Computed values

formula & symmetry & theory & remark & enthalpy of mixing ΔH_mix from the Cm end members MgCdZnSe3 and MgCdZnS3 [meV per atom] \\
\hline
MgCdZnSe2S & P1 & r²SCAN+D3(BJ) & doubtful: it includes the strain energy of another functional's geometry & 0.038 \\